Calculated properties

Calculations on Y-doped orthorhombic Pbcn HfO2 with 6.25% of cation sites doped and charge-compensating O vacancies on 1.56% of O sites (on a (001) polar-phase template at -2% epitaxial strain, in its own energetically favored orientation, one Hf30Y2O63 quasirandom configuration) with r2SCAN+rVV10 yield an effective coordination number (ECN) of Y of 5.5, a mean bond distance of Y to its bonded neighbours of 2.221 Å, an effective coordination number (ECN) of Hf of 5.7, a mean bond distance of Hf to its bonded neighbours of 2.072 Å, an effective coordination number (ECN) of O of 2.9 and a mean bond distance of O to its bonded neighbours of 2.078 Å.